DFT results

r²SCAN on r²SCAN+rVV10 geometries gives a C atom (bonded to 3 H and N; one of 6 alike) of intact adsorbed SiH(NMe2)3 on unpassivated germanium (100) in the p(2×2) tilted-dimer structure (areal coverage of 0.78 per square nanometer) a Bader atomic charge q(C) in the electronic ground state of 0.51 e, an atoms-in-molecules (AIM) charge on C with the core vacancy present and its charge counted of -0.73 e, an adsorbate Bader electron gain in the core-hole state (overstates charge transfer) of 0.20 and a spread of initial-state C 1s binding-energy shifts over like sites (maximum minus minimum) of 0.28 eV.
r2SCAN gives the Be-Ge pair (Be_Si–Ge_Si) in 4H-SiC (P6_3mc, No. 186) (4H polytype, charge -2, on the Si site with 4 C at 1.89 to 1.90 Å, atom: C with 2 Si at 1.83 Å, 1 Be at 1.87 Å and 1 Ge at 1.91 Å, 1.9 Å from the defect) a ground-state q_Bader(C) of -2.43 e and a shift in the QTAIM atomic charge of C from its value in the defect-free crystal of 0.34 e.
r²SCAN on r²SCAN+rVV10 geometries predicts that a C atom (in C8H21N2Sn; bonded to 3 H and N; one of 4 alike) of the adsorbed product of the step O-H* + Sn(tBu)(NMe2)3 → O-Sn(tBu)(NMe2)2* + HNMe2 on α-cristobalite SiO2 (101) with silanol number αOH = 4.9 nm⁻² (single silanols) (areal coverage of 0.61 per square nanometer) (remark: the product may have lower forms) has a Bader atomic charge q(C) in the electronic ground state of 0.35 e, an atoms-in-molecules (AIM) charge on C with the core vacancy present and its charge counted of -0.77 e, an adsorbate Bader electron gain in the core-hole state (overstates charge transfer) of 0.08 and a spread of initial-state C 1s binding-energy shifts over like sites (maximum minus minimum) of 0.52 eV.
r²SCAN on r²SCAN+rVV10 geometries gives a C atom (in C2H6N; bonded to 3 H and N; one of 2 alike) of reacted SiH(NMe2)3 (split into C4H13N2Si (on Hf and O) and C2H6N (on Hf)) on clean (001)-oriented monoclinic HfO2 surface (areal coverage of 0.95 per square nanometer) (remark: the surface is metastable, as it has a lower form; other products may be lower) a Bader atomic charge q(C) in the electronic ground state of 0.38 e, an atoms-in-molecules (AIM) charge on C with the core vacancy present and its charge counted of -0.76 e, an adsorbate Bader electron gain in the core-hole state (overstates charge transfer) of 0.20 and a spread of initial-state C 1s binding-energy shifts over like sites (maximum minus minimum) of 0.20 eV.
r²SCAN on r²SCAN+rVV10 geometries gives a C atom (bonded to H and 2 C; one of 5 alike) of intact adsorbed PhSH on hydroxylated monoclinic ZrO2(-111), with 4.5 bridging OH per nm² (coverage 0.75 per nm²) (remark: at best metastable, as a reacted form is lower) a Bader atomic charge q(C) in the electronic ground state of 0.01 e, an atoms-in-molecules (AIM) charge on C with the core vacancy present and its charge counted of -1.25 e, an adsorbate Bader electron gain in the core-hole state (overstates charge transfer) of 0.11 and a spread of initial-state C 1s binding-energy shifts over like sites (maximum minus minimum) of 0.13 eV.
r²SCAN on r²SCAN+rVV10 geometries gives a C atom (in C5H13InNO; bonded to 2 H and 2 C) of the adsorbed product of the step O-InMe(dmp)* + H2O → O-In(OH)(dmp)* + CH4 (earlier: InMe2(dmp) binds at O-H and loses Me as CH4; dmp = 3-dimethylaminopropyl) on hydroxylated wurtzite ZnO(0001), with 5.6 bridging OH per nm² (coverage 0.92 per nm²) (remark: the slab has an unscreened polarization field; the product may have lower forms) a Bader atomic charge q(C) in the electronic ground state of 0.04 e, an atoms-in-molecules (AIM) charge on C with the core vacancy present and its charge counted of -1.07 e and an adsorbate Bader electron gain in the core-hole state (overstates charge transfer) of 0.17.
r²SCAN on r²SCAN+rVV10 geometries gives a C atom (in C4F5; bonded to F and 2 C, and to O of the surface) of reacted hexafluorobutadiene (split into F (on Ga) and C4F5 (on Ga and O)) on β-Ga2O3 (010) surface without adsorbates (areal coverage of 0.73 per square nanometer) (remark: the surface is metastable, as it has a lower form; other products may be lower) a Bader atomic charge q(C) in the electronic ground state of 1.24 e, an atoms-in-molecules (AIM) charge on C with the core vacancy present and its charge counted of 0.23 e and an adsorbate Bader electron gain in the core-hole state (overstates charge transfer) of 0.89.
r²SCAN on r²SCAN+rVV10 geometries gives a C atom (in a molecule with no bond to the surface; bonded to 2 O and C) of intact adsorbed EtCOOH on α-Al2O3 (0001) (hydroxylated, bridging OH: 15.3 nm⁻²) (areal coverage of 0.73 per square nanometer) a Bader atomic charge q(C) in the electronic ground state of 1.64 e.
r²SCAN on r²SCAN+rVV10 geometries predicts that a C atom (in C4H10Al; bonded to 3 H and C; one of 2 alike) of reacted AlEt3 (split into C4H11AlO (with OH from the slab, with no bond to the surface) and C2H5 (on Si)) on dimerized (100) face of Si0.5Ge0.5, each dimer carrying OH on its silicon atom and H on its germanium atom, with the OH groups zigzagging from side to side along the row (areal coverage of 0.82 per square nanometer) (remark: one random arrangement of the alloy; other products may be lower) has a Bader atomic charge q(C) in the electronic ground state of 0.05 e, an atoms-in-molecules (AIM) charge on C with the core vacancy present and its charge counted of -1.09 e, an adsorbate Bader electron gain in the core-hole state (overstates charge transfer) of 0.08 and a spread of initial-state C 1s binding-energy shifts over like sites (maximum minus minimum) of 0.05 eV.
r²SCAN on r²SCAN+rVV10 geometries predicts that a C atom (bonded to 3 H and C; one of 6 alike) of intact adsorbed 2,2,6,6-tetramethyl-3,5-heptanedione (enol) on bare Ru(0001) (coverage 0.63 per nm²) has a Bader atomic charge q(C) in the electronic ground state of -0.05 e, an atoms-in-molecules (AIM) charge on C with the core vacancy present and its charge counted of -1.11 e, an adsorbate Bader electron gain in the core-hole state (overstates charge transfer) of 0.51 and a spread of initial-state C 1s binding-energy shifts over like sites (maximum minus minimum) of 0.60 eV.
r²SCAN on r²SCAN+rVV10 geometries predicts that a C atom (in C6H18N3Sn; bonded to 3 H and N; one of 6 alike) of the adsorbed product of the step O-H* + Sn(NMe2)4 → O-Sn(NMe2)3* + HNMe2 on Si(100)-(2×1):H,OH with one of each on every dimer and all OH along the same edge of the row (areal coverage of 0.85 per square nanometer) (remark: the surface is metastable, as it has a lower form; the product may have lower forms) has a Bader atomic charge q(C) in the electronic ground state of 0.37 e, an atoms-in-molecules (AIM) charge on C with the core vacancy present and its charge counted of -0.75 e, an adsorbate Bader electron gain in the core-hole state (overstates charge transfer) of 0.11 and a spread of initial-state C 1s binding-energy shifts over like sites (maximum minus minimum) of 0.54 eV.
r²SCAN on r²SCAN+rVV10 geometries predicts that a C atom (in C12H9Co2O6; bonded to 3 H and C; one of 3 alike) of reacted dicobalt hexacarbonyl tert-butylacetylene (split into C12H9Co2O6 (on Pt) and H (on Pt)) on clean Pt(111) (areal coverage of 0.94 per square nanometer) (remark: other products may be lower; a charge-transfer final state, so the main line may lie higher) has an atoms-in-molecules (AIM) charge on C with the core vacancy present and its charge counted of -1.10 e and an adsorbate Bader electron gain in the core-hole state (overstates charge transfer) of 0.78.